Simulation summary

Formula & Symmetry & Case & Theory & Remark & Result \\
\hline
NaLaTi2O6 & I-42m & Nb substituting for Ti, 12.5% Nb & r2SCAN+rVV10 & doubtful: the moment doesn't fit the electron count, so bands are partly filled on this k-mesh & net spin moment of the cell 0.549 μB; largest spin moment on one atom 0.075 μB \\
LiBiHf2O6 & R3 & Cd substituting for Li, 1 in 4 & BLYP & doubtful & net spin moment of the cell 0.204 μB; largest spin moment on one atom 0.033 μB \\
cubic diamond (carbon) & - & substitutional P impurity, on 1 of 32 sublattice sites & DFT (r2SCAN) & doubtful & net spin moment of the cell 0.161 μB; largest spin moment on one atom 0.014 μB \\
orthorhombic MgSiN2 & Pna21 & Sb substituting for Si, 12.5% Sb & mBJ & - & net spin moment of the cell 1 μB; largest spin moment on one atom 0.201 μB \\
NiTiTa$_{2}$O$_{8}$ & Imm2, #44 & Mo substituting for Ta (site 2 of 2), on 1 of 6 sublattice sites & vdW-DF-C09 & - & net spin moment of the cell 5 μB; largest spin moment on one atom 1.518 μB \\
ScLaBiAlO6 & R3 & Zn substituting for Al, 1 in 4 & DFT-LDA & - & net spin moment of the cell 0.953 μB; largest spin moment on one atom 0.062 μB \\
Ba$_{2}$GeSe$_{2}$Te$_{2}$ & P2$_{1}$/m, #11 & Bi substituting for Te (site 2 of 2), on 1 of 8 sublattice sites & DFT (PBE) & - & net spin moment of the cell 1 μB; largest spin moment on one atom 0.713 μB \\
PbBr$_{2}$ (plumbous bromide) & P3m1, #156 & neutral Br on the Pb site (site 2 of 3), supercell of 36 atoms & optB88-vdW & doubtful: the moment doesn't fit the electron count, so bands are partly filled on this k-mesh & net spin moment of the cell 0.560 μB; largest spin moment on one atom 0.114 μB \\
AlN (aluminium nitride) & - & Sn substituting for Al, on 1 of 18 sublattice sites & DFT (r2SCAN) & - & net spin moment of the cell 1 μB; largest spin moment on one atom 0.177 μB \\
Ta2O5 & Pmmn & N substituting for O (site 3 of 3), 5% N & DFT (PBEsol) & doubtful & net spin moment of the cell 1.001 μB; largest spin moment on one atom 0.456 μB \\
MgZnO$_{2}$ & R$\bar{3}$m, #166 & neutral interstitial F atom, supercell of 28 atoms & DFT (PBEsol) & - & net spin moment of the cell 1 μB; largest spin moment on one atom 0.581 μB \\
monoclinic NaOH & P21/m & neutral H interstitial, 24-atom cell & DFT (PBE) & - & net spin moment of the cell 1 μB; largest spin moment on one atom 0.456 μB \\
LaCuOSe (lanthanum copper oxyselenide) & P4/nmm, #129 & neutral Cu on the Se site, supercell of 32 atoms & DFT (r2SCAN) & - & net spin moment of the cell 1 μB; largest spin moment on one atom 0.070 μB \\
ZrSiC$_{2}$ & P3m1, #156 & Ga substituting for Si (site 1 of 3), with 11.1% gallium & DFT (PBE) & doubtful & net spin moment of the cell 0.294 μB; largest spin moment on one atom 0.021 μB \\
SnSiGe$_{2}$ & P3m1, #156 & Sb substituting for Ge (site 1 of 6), on 1 of 18 sublattice sites & DFT (r2SCAN) & doubtful & net spin moment of the cell 0.176 μB; largest spin moment on one atom 0.011 μB \\
ferroelectric lithium metaniobate & - & Cl substituting for O, on 1 of 24 sublattice sites & r2SCAN+D3(BJ) & - & net spin moment of the cell 1 μB; largest spin moment on one atom 0.201 μB \\
SiCO$_{4}$ & C222$_{1}$, #20 & N substituting for O (site 1 of 2), with 6.25% nitrogen & PBE+D3(BJ) & - & net spin moment of the cell 1 μB; largest spin moment on one atom 0.294 μB \\
Co$_{3}$Zn$_{2}$O$_{8}$ & P6$_{3}$mc, #186 & neutral Co vacancy, supercell of 26 atoms & DFT (r2SCAN) & - & net spin moment of the cell 9 μB; largest spin moment on one atom 0.972 μB \\
Sb$_{4}$SSe$_{3}$I$_{4}$ & Pm, #6 & neutral Se on the I site (site 3 of 4), supercell of 24 atoms & vdW-DF-cx & doubtful: the moment doesn't fit the electron count, so bands are partly filled on this k-mesh & net spin moment of the cell 0.802 μB; largest spin moment on one atom 0.236 μB \\
Al$_{4}$P$_{3}$As & R3m, #160 & Te substituting for P (site 4 of 6), with 5.56% tellurium & DFT (PBEsol) & doubtful: the moment doesn't fit the electron count, so bands are partly filled on this k-mesh & net spin moment of the cell 0.556 μB; largest spin moment on one atom 0.009 μB \\
Ba3CaRu2O9 & P63/mmc & neutral Ba vacancy (site 1 of 2), 30-atom cell & AM05 & doubtful: the moment doesn't fit the electron count, so bands are partly filled on this k-mesh & net spin moment of the cell 5.075 μB; largest spin moment on one atom 0.995 μB \\
GeSi$_{2}$N$_{4}$ & Pm, #6 & Sb substituting for Si (site 3 of 4), with 12.5% antimony & hybrid DFT (HSE06) & doubtful: differences from other cells or methods may come from unequal k-meshes, smearings or other settings & net spin moment of the cell 0.000 μB; largest spin moment on one atom 0.000 μB \\
Mg$_{2}$Zn$_{3}$O$_{5}$ & R3m, #160 & neutral Mg vacancy (site 2 of 2), supercell of 30 atoms & DFT (PBE) & - & net spin moment of the cell 2 μB; largest spin moment on one atom 0.319 μB \\
InScN2 & Cm & neutral N interstitial, 36-atom cell & r2SCAN+D3(BJ)-ATM & - & net spin moment of the cell 1 μB; largest spin moment on one atom 0.190 μB \\
NbFeB & P31m & neutral B vacancy (6-fold site), 27-atom cell & DFT (PBEsol) & doubtful & net spin moment of the cell 1.931 μB \\
orthorhombic Na4SeSO8 & F222 & Va_Na× center (site 2 of 2), 28-atom simulation cell & DFT (r2SCAN) & - & net spin moment of the cell 1 μB; largest spin moment on one atom 0.143 μB \\
vacancy-ordered double perovskite cesium hexaiodozirconate & - & Ta substituting for Zr, on 1 of 4 sublattice sites & PBEsol0 & - & net spin moment of the cell 1 μB; largest spin moment on one atom 0.727 μB \\
MoSSe & - & neutral Mo-on-Se antisite in a sheet, 36-atom cell & DFT (PBEsol) & - & net spin moment of the cell 2 μB; largest spin moment on one atom 1.518 μB \\
perovskite barium metastannate & - & neutral Sn vacancy, supercell of 40 atoms & DFT (PBEsol) & doubtful: the moment doesn't fit the electron count, so bands are partly filled on this k-mesh & net spin moment of the cell 3.334 μB; largest spin moment on one atom 0.293 μB \\
antiperovskite Y$_{3}$TlC & - & Ge substituting for Tl, on 1 of 8 sublattice sites & DFT-LDA & doubtful & net spin moment of the cell 0.000 μB; largest spin moment on one atom 0.000 μB \\
Mg2SnGeN4 & Pc & C substituting for N (site 4 of 4), 12.5% C & DFT (PBE) & - & net spin moment of the cell 1 μB; largest spin moment on one atom 0.341 μB \\
Sr$_{3}$Fe$_{2}$O$_{5}$Br$_{2}$ & I4/mmm, #139 & Cd substituting for Fe, on 1 of 4 sublattice sites & hybrid DFT (HSE06) & not the ground state & net spin moment of the cell 14 μB; largest spin moment on one atom 3.921 μB \\